Computed values

Crystal & Space group & System & Method & Remark & Result \\
\hline
Zr$_4$Al$_3$ & P6/mmm & V_Zr–V_Al complex & DFT (r2SCAN) & this method missed its lab check on diffusion in compounds; uses lower magnetic states in which it wasn't relaxed & activation energy for migration within the ab plane 1.66 eV; sum of defect formation energy and basal-plane migration barrier, stoichiometric crystal at 300 °C 5.85 eV; diffusion barrier within the basal plane with the lowest metastable state along the pathway as the energy zero 1.48 eV \\
CuAu-type InGaAs$_2$ & - & migration of the Zr interstitial, an ordered alloy, path: the lowest for long-range travel within one plane, charge +2 & DFT (PBEsol) & not checked against measurements & migration energy 0.93 eV; volume of migration, defined as +∂E$_m$/∂p -11.6 Å³; rate of change of the diffusion barrier with equibiaxial tensile strain in the (001) plane 62 meV/%; (∂E$_m$/∂ε)_min over orientations, uniaxial stress along [100] in the tetragonal setting, tension positive 27 meV/%; max. dE_m/dε over orientations (uniaxial stress ∥ [100], tetragonal cell, tensile ε > 0) 30 meV/% \\
diffusion of the Ru vacancy along the coincidence interface of RuAl(110) with Ti(0001) & - & matched at 10:18 surface cells, rotated by 5.3°, Ti strained by -2.2% and -4.2% & DFT (r2SCAN) & this method missed its lab check; an idealized interface & diffusion barrier along [001] 2.49 eV; diffusion barrier along [1-10] 2.04 eV; minimum migration barrier over directions, relative to the bulk value -0.07 eV; migration barrier in the easiest direction minus the bulk's, plus the segregation energy -0.21 eV \\
diffusion of the Mo self-interstitial along the (114)[1-10] symmetric tilt grain boundary in C11b MoSi2 & - & - & DFT (r2SCAN) & not checked against measurements; a path might leave an antisite behind; may depend on the cell's width & diffusion barrier along [22-1] 2.58 eV; minimum migration barrier over directions, relative to the bulk value 1.00 eV; migration barrier in the easiest direction minus the bulk's, plus the segregation energy -4.61 eV \\
vacant Hf site on the Al/Hf-terminated (001) facet of HfAl (structure type CrB) & - & ideal cut & DFT (PBEsol) & the same calculation in r2SCAN missed its lab check on pure metals' adatoms; its lowest form is Al vacancy plus Al on Hf's site; this ideal face wouldn't be stable in equilibrium & diffusion barrier E$_m$ along [100] 1.71 eV; sum of formation and migration energies for diffusion along [100], stoichiometric composition at 300 °C 2.41 eV; transition state energy E$_{TS}$ along [100] with the unreconstructed defect as the energy zero 1.31 eV \\
W$_2$C & P-31m & migration of the Co interstitial & DFT (r2SCAN) & not checked against measurements & E$_m$ (3D) 2.04 eV; transition-state solution energy of Co, highest saddle, vs. elemental bulk Co 4.75 eV \\
NiAl & Pm-3m & Ge migration by the vacancy mechanism, on Al's site, paired with a vacancy of Al & optB86b-vdW on r2SCAN geometries & not checked against measurements; an upper bound; activation energies built on it missed their lab check & E$_m$ (3D) 1.83 eV; E$_{saddle}$,max (solute hops) − E$_{min}$ (solute–vacancy pair) 1.35 eV \\
Ta & Im-3m & Na diffusion via vacancies, on Ta's site, paired with a vacancy of Ta & RPBE on r2SCAN geometries & not checked against measurements & E$_m$ (3D) 0.77 eV; E$_{saddle}$,max (solute hops) − E$_{min}$ (solute–vacancy pair) 0.17 eV; solute–vacancy binding energy (positive = attractive) 0.52 eV \\
W & Im-3m & Ni diffusion via vacancies, on W's site, paired with a vacancy of W & optB86b-vdW on r2SCAN geometries & not checked against measurements & E$_m$ (3D) 1.59 eV; E$_{saddle}$,max (solute hops) − E$_{min}$ (solute–vacancy pair) 0.62 eV; solute–vacancy binding energy (positive = attractive) 0.22 eV \\
β-Ga$_2$O$_3$ & - & migration of the Mg interstitial, path: the lowest for long-range travel along one line, charge +2 & DFT (PBEsol) & not checked against measurements & migration energy 0.48 eV \\
surface vacancy on fcc Ir(110) & - & in a larger cell of 160 sites, ideal cut & RPBE & the same calculation in r2SCAN missed its lab check on pure metals' adatoms & diffusion barrier E$_m$ along [-110] 1.37 eV; migration barrier across [-110] 1.37 eV \\
TaSi2 & P6222 & Pt migration by the vacancy mechanism, on Si's site, paired with a vacancy of Si & optB86b-vdW on r2SCAN geometries & not checked against measurements; activation energies built on it missed their lab check & diffusion barrier along [001] 0.82 eV; upper bound on the barrier to 3D long-range migration, E$_m$ 0.82 eV; E$_{saddle}$,max (solute hops) − E$_{min}$ (solute–vacancy pair) 0.82 eV \\
silicon vacancy on the silicon-terminated (111) face of C54-type TiSi$_2$ & - & top atoms shifted to the lowest form found in the cut's own cell, with a the shortest axis and c the longest & DFT (r2SCAN) & this method missed its lab check on pure metals' adatoms; its lowest form is 2 × Si vacancy plus Si adatom; a lower path may exist; a lower form of the defect may exist; the path runs obliquely to this direction & diffusion barrier E$_m$ along [-110] 1.06 eV; sum of formation and migration energies for diffusion along [-110], stoichiometric composition at 300 °C 1.47 eV; transition state energy E$_{TS}$ along [-110] with the unreconstructed defect as the energy zero 0.85 eV; migration barrier across [-110] 1.06 eV; diffusion activation energy normal to [-110], including the defect formation energy, for the stoichiometric crystal at 300 °C 1.47 eV; height of the saddle point above the unreconstructed defect for motion across [-110] 0.85 eV \\
TiC & Fm-3m & migration of the Mg interstitial & PBEsol on r2SCAN geometries & not checked against measurements & E$_m$ (3D) 2.69 eV; transition-state solution energy of Mg, highest saddle, vs. elemental bulk Mg 9.80 eV; true interstitial energy above the ground-state configuration on a host lattice site 1.51 eV; interstitial migration energy E$_m$ along a path that never takes a substitutional site 1.18 eV \\
hexagonal La$_2$O$_3$ & - & diffusion of the Hf$_\text{La}$-v$_\text{La}$ complex, path: the lowest for long-range travel within one plane, charge -2 & DFT (r2SCAN) & not checked against measurements & migration energy 1.89 eV \\
bixbyite In$_2$O$_3$ & - & migration of the Cu interstitial, path: the lowest for long-range travel, charge +2 & DFT (r2SCAN) & not checked against measurements & migration energy 0.30 eV \\
HfO2 & Pca21 & He migration by the interstitial mechanism, path: the lowest for long-range travel along one line, charge 0 & DFT (PBEsol) & not checked against measurements & migration energy 1.39 eV \\
wurtzite GaN & - & migration of the Cl interstitial, path: the lowest for long-range travel, charge +1 & DFT (r2SCAN) & not checked against measurements & migration energy 1.02 eV \\
diffusion of the Sc vacancy in bulk Al3Sc & - & - & DFT (r2SCAN) & this method missed its lab check & E$_m$ 3.88 eV \\
WC & P-6m2 & Ag migration by the vacancy mechanism, on C's site, paired with a vacancy of C & optB86b-vdW on r2SCAN geometries & not checked against measurements; an upper bound; activation energies built on it missed their lab check & migration energy in the (001) plane 3.49 eV; upper bound on the barrier to 3D long-range migration, E$_m$ 4.99 eV; E$_{saddle}$,max (solute hops) − E$_{min}$ (solute–vacancy pair) 1.66 eV \\
diffusion of the N vacancy along the (11-22) twin boundary in WC-type TaN & - & - & DFT (r2SCAN) & not checked against measurements & diffusion barrier along [1-100] 2.57 eV; diffusion barrier along [11-2-3] 2.47 eV; minimum migration barrier over directions, relative to the bulk value -1.84 eV; migration barrier in the easiest direction minus the bulk's, plus the segregation energy -3.45 eV \\
cubic Y$_2$O$_3$ & Ia-3 & migration of the Al interstitial, path: the lowest for long-range travel, charge +3 & DFT (r2SCAN) & not checked against measurements & migration energy 1.91 eV; volume of migration, defined as +∂E$_m$/∂p -4.8 Å³; strain derivative of the migration barrier for biaxial strain in the (001) plane (tensile positive), minimum over orientations -14 meV/%; strain derivative of the migration barrier for biaxial strain in the (001) plane (tensile positive), maximum over orientations 83 meV/%; minimum strain derivative of the migration barrier over orientations, uniaxial stress along [110] (tensile strain positive) -46 meV/%; upper limit over orientations of the slope of hopping barrier versus tensile strain, uniaxial loading along [110] 89 meV/% \\
the Al adatom on fcc Al(331) & - & in a larger cell of 135 sites, ideal cut & RPBE & the same calculation in r2SCAN missed its lab check & diffusion barrier E$_m$ along [-110] 0.38 eV \\
Rh vacancy diffusion along the Σ3(111)[1-10] symmetric tilt grain boundary in CsCl-type RhAl & - & - & RPBE & not checked against measurements & diffusion barrier along [1-10] 1.78 eV; diffusion barrier along [11-2] 1.78 eV; minimum migration barrier over directions, relative to the bulk value -1.42 eV; migration barrier in the easiest direction minus the bulk's, plus the segregation energy -1.57 eV \\